First-principles data

- singly positively charged ClV defect in cubic SiC with Sn on both a side site and a back site at a strain of (−2%, −2%, −2%): PBE (216 sites) axial zero-field splitting (ZFS) constant D 1192 MHz, rhombic zero-field splitting 82.4 MHz, isotropic ¹³C hyperfine coupling constant A$_{iso}$ at C1 124 MHz, ¹³C anisotropic hyperfine parameter b (C1 site) 16.1 MHz
- neutral VV center in 3C-SiC with two back Sn atoms under (−0.2, −0.2, −0.2)% strain: PBE (216 sites) axial zero-field splitting (ZFS) constant D 965.9 MHz, isotropic ¹³C hyperfine coupling constant A$_{iso}$ at C1 80.5 MHz, ¹³C anisotropic hyperfine parameter b (C1 site) 19.2 MHz
- negatively charged NV defect in diamond subjected to a strain ε = (+1.5%, +1.5%, +1.5%): PBE (216 sites) axial zero-field splitting (ZFS) constant D 2081 MHz, ¹³C anisotropic hyperfine parameter b (C1 site) 26.4 MHz